Q: What does HSE06+D3 give for a sheet of rhombohedral lead zinc telluride PbZnTe2 (space group No. 160) (3-layer stack)?
A: The mean distance to the nearest neighbour is 2.776 Å, the height between the outermost atoms is 22.46 Å and the mean spacing of the layers is 8.650 Å.

Q: What does r²SCAN give for the (10-10) face of hexagonal Mg3Y3Pt2Al intermetallic (space group No. 189) (thickness t = 6.4 Å)?
A: The mean distance to the nearest neighbour is 2.756 Å, the distance between the film's outermost nuclei is 5.034 Å and the shortest distance between two atoms is 2.688 Å.

Q: What does r²SCAN give for the (0001) surface of Pt7Au2 (space group P-31m) (13.7 Å film)?
A: The mean distance to the nearest neighbour is 2.781 Å, the distance between the film's outermost nuclei is 11.61 Å and the shortest distance between two atoms is 2.746 Å.

Task: estimate the HSE06 result for the (110) face of cubic sodium calcium phosphide NaCaP (space group No. 216) (thickness t = 4.7 Å).
Answer: mean distance to the nearest neighbour 2.813 Å, distance between the film's outermost nuclei 2.875 Å and shortest distance between two atoms 2.744 Å

Q: What does PBEsol give for the (0001) surface of hcp Co (space group P63/mmc) (9.9 Å film)?
A: The mean distance to the nearest neighbour is 2.401 Å, the distance between the film's outermost nuclei is 7.841 Å and the shortest distance between two atoms is 2.390 Å.

Q: What does r²SCAN give for the (010) face of orthorhombic In3NP2 (space group No. 44) (thickness t = 11.9 Å)?
A: The mean distance to the nearest neighbour is 2.302 Å, the distance between the film's outermost nuclei is 10.42 Å and the shortest distance between two atoms is 2.153 Å.

Task: estimate the PBEsol result for a (001) film of Pt5Ni4 intermetallic (approx. thickness: 8 Å, orientation: {210} (parent cubic basis), substitution: Cu for outermost Ni).
Answer: mean distance to the nearest neighbour 2.552 Å, height between the outermost atoms 6.441 Å and distance from a replaced site to the nearest atom of the rest of the film 2.536 Å

Q: What does r²SCAN give for the (101) face of tetragonal yttrium scandium germanide Y2ScGe2 (space group No. 127) (thickness t = 9.1 Å)?
A: The mean distance to the nearest neighbour is 2.770 Å, the distance between the film's outermost nuclei is 8.227 Å and the shortest distance between two atoms is 2.531 Å.